DFT results

compound & method & remark & log10 of an upper bound on the high-pressure rate constant in s⁻¹ at 200 °C & log10 of an upper bound on the high-pressure rate constant in s⁻¹ at 300 °C & log10 of an upper bound on the high-pressure rate constant in s⁻¹ at 400 °C \\
\hline
gas-phase reaction Zr(CF3)(NMe2)3 → Zr(NMe2)3 + CF3 & a collision-limit estimate on r²SCAN-D4//PBE0-D3(BJ) & not checked against measurements & -15.4 & -9.4 & -5.1 \\
gas-phase reaction CoCp(CO)(SMe2) → CoCp(CO) + Me2S & a collision-limit estimate on r²SCAN-D4//PBE0-D3(BJ) & not checked against measurements; a ground state's spin is unsure & 7.7 & 9.8 & 11.3 \\